DFT results

We ran DFT (PBE) on orthorhombic W₂CoB₂ (Immm, orthorhombic) and found that its density of states N(E) averaged over approximately E_F ± 0.4 eV is 0.478 states/eV per atom.

When Hf incorporated on the Zr sublattice (HfZr) in hexagonal ZrTaAlC (P6̄m2, hexagonal) (with 12.5% hafnium) is calculated with optB88-vdW, the density of states N(E) averaged over approximately E_F ± 0.4 eV is 0.350 states/eV per atom.